Calculated properties

PBEsol + Boltzmann transport gives Heusler LiRhGa2 (remark: the same calculation in r2SCAN missed its lab check) an electron-phonon resistivity ρ_e-ph at T = 295 K of 16.1 μΩ cm, an electron-phonon resistivity ρ_e-ph at T = 373 K of 20.5 μΩ cm and an electron-phonon resistivity ρ_e-ph at T = 673 K of 37.4 μΩ cm.
PBEsol + Boltzmann transport with electron-phonon scattering predicts that B2 ScRh (remark: the same calculation in r2SCAN missed its lab check) has an electron-phonon resistivity ρ_e-ph at T = 295 K of 3.56 μΩ cm and an electron mean free path λ at 295 K, from the ρλ product and the phonon-limited resistivity of 45.5 nm.
r²SCAN + Boltzmann transport with electron-phonon scattering predicts that B20 PdGa (remark: this method missed its lab check) has an electron-phonon resistivity ρ_e-ph at T = 295 K of 14.4 μΩ cm and an electron mean free path λ at 295 K, from the ρλ product and the phonon-limited resistivity of 11.2 nm.
r²SCAN + Boltzmann transport gives L12 TiIr3 (remark: this method missed its lab check) an electron-phonon resistivity ρ_e-ph at T = 295 K of 12.6 μΩ cm, an electron-phonon resistivity ρ_e-ph at T = 373 K of 16.1 μΩ cm and an electron-phonon resistivity ρ_e-ph at T = 673 K of 28.8 μΩ cm.
PBEsol + Boltzmann transport predicts that Au2InGa2 (P63/mmc) (remark: the same calculation in r2SCAN missed its lab check) has a phonon-limited electrical resistivity along a at 295 K of 10.2 μΩ cm, a ρ_ph along the c axis at 295 K of 22.3 μΩ cm and an average electrical resistivity over crystal directions at 295 K, phonon scattering only of 12.4 μΩ cm.
PBEsol + Boltzmann transport with electron-phonon scattering predicts that Ba (Cmcm, No. 63) (b > c > a) (remark: the structure isn't fully relaxed; the lattice has imaginary phonons at 295 K in one or more functionals; the phonons aren't converged) has a phonon-limited electrical resistivity along a at 295 K of 55.2 μΩ cm, a ρ_ph along the b axis at 295 K of 55.1 μΩ cm, a ρ_ph along the c axis at 295 K of 81.6 μΩ cm, an electron-phonon resistivity ρ_e-ph at 295 K (inverse of the orientationally averaged conductivity) of 61.8 μΩ cm and an electron mean free path λ at 295 K, from the ρλ product and the phonon-limited resistivity of 4.10 nm.
PBEsol + Boltzmann transport with electron-phonon scattering predicts that rock salt LaBi (remark: the same calculation in r2SCAN missed its lab check; without dispersion, so weakly bound layers or chains may lie too far apart) has an electron-phonon resistivity ρ_e-ph at T = 295 K of 42.5 μΩ cm and an electron mean free path λ at 295 K, from the ρλ product and the phonon-limited resistivity of 22.5 nm.
PBEsol + Boltzmann transport with electron-phonon scattering predicts that ZrAs (Fm-3m) (remark: the same calculation in r2SCAN missed its lab check; the lattice has imaginary phonons at 295 K in one or more functionals; the phonons aren't converged) has an electron-phonon resistivity ρ_e-ph at T = 295 K of 37.7 μΩ cm and an electron mean free path λ at 295 K, from the ρλ product and the phonon-limited resistivity of 2.70 nm.
PBEsol + Boltzmann transport with electron-phonon scattering gives melonite (NiTe2) (remark: the same calculation in r2SCAN missed its lab check; without dispersion, so weakly bound layers or chains may lie too far apart) a phonon-limited electrical resistivity along a at 295 K of 17.7 μΩ cm, a ρ_ph along the c axis at 295 K of 18.8 μΩ cm, an electron-phonon resistivity ρ_e-ph at 295 K (inverse of the orientationally averaged conductivity) of 18.1 μΩ cm and an electron mean free path λ at 295 K, from the ρλ product and the phonon-limited resistivity of 6.74 nm.
r²SCAN + Boltzmann transport predicts that TaPd2 (Immm, No. 71) (remark: this method missed its lab check; the phonons aren't converged) has a phonon-limited electrical resistivity along a at 295 K of 13.3 μΩ cm, a ρ_ph along the b axis at 295 K of 12.0 μΩ cm, a ρ_ph along the c axis at 295 K of 30.1 μΩ cm and an average electrical resistivity over crystal directions at 295 K, phonon scattering only of 15.6 μΩ cm.
PBEsol + Boltzmann transport gives LiAg2Al (Fm-3m) (remark: the same calculation in r2SCAN missed its lab check) an electron-phonon resistivity ρ_e-ph at T = 295 K of 4.60 μΩ cm, an electron-phonon resistivity ρ_e-ph at T = 373 K of 5.95 μΩ cm and an electron-phonon resistivity ρ_e-ph at T = 673 K of 11.0 μΩ cm.
r²SCAN + Boltzmann transport with electron-phonon scattering predicts that trigonal SrGe2 (remark: this method missed its lab check) has a phonon-limited electrical resistivity along a at 295 K of 44.1 μΩ cm, a ρ_ph along the c axis at 295 K of 121 μΩ cm, an electron-phonon resistivity ρ_e-ph at 295 K (inverse of the orientationally averaged conductivity) of 55.9 μΩ cm and an electron mean free path λ at 295 K, from the ρλ product and the phonon-limited resistivity of 19.6 nm.
r²SCAN + Boltzmann transport with electron-phonon scattering gives D03 LaMg3 (remark: this method missed its lab check) an electron-phonon resistivity ρ_e-ph at T = 295 K of 19.9 μΩ cm and an electron mean free path λ at 295 K, from the ρλ product and the phonon-limited resistivity of 8.75 nm.
r²SCAN + Boltzmann transport gives L21 LuCu2In (remark: this method missed its lab check) an electron-phonon resistivity ρ_e-ph at T = 295 K of 14.0 μΩ cm, an electron-phonon resistivity ρ_e-ph at T = 373 K of 17.7 μΩ cm and an electron-phonon resistivity ρ_e-ph at T = 673 K of 31.3 μΩ cm.
r²SCAN + SOC + Boltzmann transport gives Al3Ir (P63/mmc) (remark: the same calculation in r2SCAN missed its lab check; the lattice has imaginary phonons at 295 K in one or more functionals) a phonon-limited electrical resistivity along a at 295 K of 28.7 μΩ cm, a ρ_ph along the c axis at 295 K of 34.3 μΩ cm and an average electrical resistivity over crystal directions at 295 K, phonon scattering only of 30.3 μΩ cm.
RPBE + Boltzmann transport with electron-phonon scattering predicts that LiRuGa2 (Fm-3m, No. 225) (remark: the same calculation in r2SCAN missed its lab check) has an electron-phonon resistivity ρ_e-ph at T = 295 K of 20.7 μΩ cm and an electron mean free path λ at 295 K, from the ρλ product and the phonon-limited resistivity of 4.31 nm.